{"formula": "α-HScO2", "sg": "Pnma", "xc": "GGA-PBEsol", "cell volume per atom [Å3/atom]": 9.7}
{"formula": "CdSc2O4", "sg": "R3m", "xc": "MACE-MPA-0 (machine-learned potential)", "cell volume per atom [Å3/atom]": 13.9}